Computed values

r²SCAN+rVV10 run on Ba1 Ca2 P2 (P-3m1, No. 164), (20-21) face finished: surface energy = 0.8 J/m2
r2SCAN meta-GGA run on Mn4Co5Ga (P4/mmm), (100) surface finished: surface energy = 2.2 J/m2
r2SCAN meta-GGA run on Ni2TaAl (Fm-3m), (331) surface, no spin finished: surface energy = 2.3 J/m2
r²SCAN+rVV10 run on half-Heusler YNiBi (F-43m, No. 216), (100) face, no spin finished: surface energy = 1.4 J/m2
r2SCAN meta-GGA run on C5 Ti8 (R-3m, No. 166), (01-12) face finished: surface energy = 2.1 J/m2
r2SCAN meta-GGA run on LiNbO3-type ZnSnO3 (R3c), (11-23) surface (remark: may be polar) finished: surface energy = 1.7 J/m2
r2SCAN meta-GGA run on orthorhombic MnCoSi, (210) face finished: surface energy = 2.1 J/m2
r2SCAN meta-GGA run on L10 CrPt, (001) face finished: surface energy = 2.5 J/m2